With r2SCAN+rVV10, we obtain for C4H6N6O5 (P2_1) a me*[010] of 21 m₀.
Calculations on BaK2I4 (C2/m) with r2SCAN+rVV10 yield a me*[010] of 0.38 m₀, a me* at 3° from a of 0.96 m₀ and an effective electron mass at 3° to the ab-plane normal of 6.3 m₀.